Calculations on P63/mmc GaS(0001) on Pnma Cd2GeAs4(100) with r2SCAN+rVV10 yield a work of separation W$_{sep}$ of 0.30 J m⁻², a shortest distance across the interface of 3.34 Å and an interfacial dipole shift of -0.21 eV.